Task: estimate the DFT-PBEsol result for TlAlAs2 (space group P4/mmm) (at 4.5 GPa).
Answer: lowest optical-branch frequency at the BZ center (negative for an imaginary mode) 60.25 1/cm